Simulation summary

We ran r2SCAN-D4//ωB97X-D3(BJ) on the reactant complex of the gas-phase abstraction Ni(dmap)2 + H → Ni(CH3N(CH3)CH2CH(CH2)O)(dmap) + H2 (doublet; dmap: 1-dimethylamino-2-propoxide) (remark: not checked against measurements) and found that its enthalpy relative to the separated reactants at 298 K is -109.8 kJ mol⁻¹.
We ran ωB97M-V//ωB97X-D3(BJ) on the reactant complex of the gas-phase ligand exchange Cu(Me-amd) + SiH2Cl2 → CuCl + SiH2ClN(C(CH3)(NCH3))(CH3) (singlet; Me-amd: N,N'-dimethylacetamidinate) (remark: not checked against measurements) and found that its enthalpy relative to the separated reactants at 298 K is -82.2 kJ mol⁻¹.
We ran ωB97M-V//ωB97X-D3(BJ) on the reactant complex (RC) for the ligand-exchange reaction NbF5 + SiH(CH3)3 → NbHF4 + SiF(CH3)3 in the gas phase (calculated as a singlet) (remark: not checked against measurements) and found that its enthalpy relative to the separated reactants at 298 K is -36.6 kJ mol⁻¹.
When an intermediate in the gas-phase formation of RuH(CH2CHCHCH2)(SiHCl2)(CO)2 from Ru(CH2CHCHCH2)(CO)2 and SiH2Cl2 via oxidative addition (total spin 0, having both the existing and the new bonds) is calculated with r2SCAN-D4//ωB97X-D3(BJ) (remark: not checked against measurements), the enthalpy relative to the separated reactants at 298 K is -128.1 kJ mol⁻¹.
We ran PBE0-D3(BJ)//ωB97X-D3(BJ) on the reactant complex of the gas-phase oxidative addition Rh(acac) + NH3 → RhH(acac)(NH2) (triplet; acac: acetylacetonate) (remark: not checked against measurements; a ground state's spin is unsure) and found that its enthalpy relative to the separated reactants at 298 K is -109.1 kJ mol⁻¹.
When the product complex of the gas-phase reaction RuCp2 + SiH(OSiH3)3 → RuHCp + Si(OSiH3)3(cyclo[CHCHCHCHCH]) (singlet; second reactant: a molecular model of a hydride; surface modeled: silica) is calculated with ωB97M-V//ωB97X-D3(BJ) (remark: not checked against measurements), the enthalpy relative to the separated reactants at 298 K is 56.4 kJ mol⁻¹.
We ran PW6B95-D3(BJ)//ωB97X-D3(BJ) on the reactant complex (RC) for the ligand-exchange reaction TaCl5 + Al(C2H5)3 → Ta(C2H5)Cl4 + Al(C2H5)2Cl in the gas phase (calculated as a singlet) (remark: not checked against measurements) and found that its enthalpy relative to the separated reactants at 298 K is -48.1 kJ mol⁻¹.
We ran r2SCAN-D4//ωB97X-D3(BJ) (ωB97X-V for some structures) on the reactant complex of the gas-phase reaction MoOF4 + Si(O)(OSiH3)2 → MoO(OSiF(OSiH3)2)F3 (singlet; second reactant: a molecular model of a silanone, which is an Si=O; surface modeled: silica) (remark: not checked against measurements) and found that its enthalpy relative to the separated reactants at 298 K is -84.1 kJ mol⁻¹.
We ran PBE0-D3(BJ)//ωB97X-D3(BJ) on the post-reaction complex of the abstraction AlH(CH3)2 + NH2 → Al(CH3)2 + NH3 in the gas phase (calculated as a doublet) (remark: not checked against measurements) and found that its enthalpy relative to the separated reactants at 298 K is -185.9 kJ mol⁻¹.
We ran ωB97M-V//ωB97X-D3(BJ) on the product complex of the gas-phase reaction Ru(C2H5)Cp(CO)2 + Si(NH2)4 → Ru(NHSi(NH2)3)(C2H5)(CO)2 + CpH (singlet; second reactant: a molecular model of an amino group; surface modeled: silicon nitride) (remark: not checked against measurements) and found that its enthalpy relative to the separated reactants at 298 K is 74.9 kJ mol⁻¹.
We ran PBE0-D3(BJ)//ωB97X-D3(BJ) on the reactant complex of the gas-phase abstraction CoCl2 + CH3 → CoCl + CH3Cl (triplet) (remark: not checked against measurements; spin-contaminated) and found that its enthalpy relative to the separated reactants at 298 K is -102.9 kJ mol⁻¹.
We ran r2SCAN-D4//ωB97X-D3(BJ) on the reactant complex of the gas-phase protolysis Cu(Me-amd) + HCOOH → Cu(HCOO) + HMe-amd (singlet; HMe-amd: N,N'-dimethylacetamidine, Me-amd: N,N'-dimethylacetamidinate) (remark: not checked against measurements) and found that its enthalpy relative to the separated reactants at 298 K is -108.3 kJ mol⁻¹.
We ran ωB97M-V//ωB97X-D3(BJ) on the Al(CH3)2Cl···N2H4 precursor complex on the gas-phase protolysis pathway to Al(NH2NH)(CH3)2 + HCl (calculated as a singlet) (remark: not checked against measurements) and found that its enthalpy relative to the separated reactants at 298 K is -121.5 kJ mol⁻¹.
We ran PBE0-D3(BJ)//ωB97X-D3(BJ) on the reactant complex of the gas-phase insertion CuI + SiH2 → Cu(SiH2I) (singlet) (remark: not checked against measurements) and found that its enthalpy relative to the separated reactants at 298 K is -182.5 kJ mol⁻¹.
We ran PBE0-D3(BJ)//ωB97X-D3(BJ) on the encounter complex of TaF5 and HN(CH3)2 in the gas-phase protolysis yielding Ta(N(CH3)2)F4 and HF (calculated as a singlet) (remark: not checked against measurements) and found that its enthalpy relative to the separated reactants at 298 K is -140.5 kJ mol⁻¹.
We ran PBE0-D3(BJ)//ωB97X-D3(BJ) on an intermediate of the gas-phase ligand exchange Sc(N(CH3)2)3 + AlH3 → ScH(N(CH3)2)2 + AlH2(N(CH3)2) (total spin 0, having both the existing and the new bonds) (remark: not checked against measurements) and found that its enthalpy relative to the separated reactants at 298 K is -218.9 kJ mol⁻¹.
When an intermediate in the gas-phase formation of RhH2(CH2CHCH2)(CO)2 from Rh(CH2CHCH2)(CO)2 and H2 via oxidative addition (total spin 0, having both the existing and the new bonds) is calculated with r2SCAN-D4//ωB97X-D3(BJ) (remark: not checked against measurements), the enthalpy relative to the separated reactants at 298 K is 39.2 kJ mol⁻¹.
We ran ωB97M-V//ωB97X-D3(BJ) on the reactant adduct of the vapor-phase abstraction step TaF5 + H → TaF4 + HF (calculated as a doublet) (remark: not checked against measurements; strong spin-orbit coupling is left out) and found that its enthalpy relative to the separated reactants at 298 K is 0.8 kJ mol⁻¹.
We ran PW6B95-D3(BJ)//ωB97X-D3(BJ) on the SiH2Cl2···N2H4 precursor complex on the gas-phase protolysis pathway to SiH2ClNHNH2 + HCl (calculated as a singlet) (remark: not checked against measurements) and found that its enthalpy relative to the separated reactants at 298 K is -24.5 kJ mol⁻¹.
We ran ωB97M-V//ωB97X-D3(BJ) on the gas-phase adduct of Ru(CO)3 with SiH2Cl2 preceding oxidative addition to form Ru(SiH2Cl)Cl(CO)3 (calculated as a singlet) (remark: not checked against measurements) and found that its enthalpy relative to the separated reactants at 298 K is -66.5 kJ mol⁻¹.
When the reactant complex of the gas-phase protolysis ScCl3 + CH3CH(CH3)OH → Sc(CH3CH(CH3)O)Cl2 + HCl (singlet) is calculated with r2SCAN-D4//ωB97X-D3(BJ) (remark: not checked against measurements), the enthalpy relative to the separated reactants at 298 K is -149.0 kJ mol⁻¹.
When the post-reactive complex for WCl6 + AlH(CH3)2 → WHCl5 + Al(CH3)2Cl (ligand exchange, gas phase) (calculated as a singlet) is calculated with PBE0-D3(BJ)//ωB97X-D3(BJ) (remark: not checked against measurements), the enthalpy relative to the separated reactants at 298 K is -152.5 kJ mol⁻¹.
When an intermediate in the gas-phase ligand metathesis Al(CH3)2Cl + AlH3 → AlH(CH3)2 + AlH2Cl (total spin 0, having both the existing and the new bonds) is calculated with PW6B95-D3(BJ)//ωB97X-D3(BJ) (remark: not checked against measurements), the enthalpy relative to the separated reactants at 298 K is -137.5 kJ mol⁻¹.
We ran r2SCAN-D4//ωB97X-D3(BJ) on the Al(CH3)2Cl···CH3OH precursor complex on the gas-phase protolysis pathway to Al(CH3O)(CH3)2 + HCl (calculated as a singlet) (remark: not checked against measurements) and found that its enthalpy relative to the separated reactants at 298 K is -96.8 kJ mol⁻¹.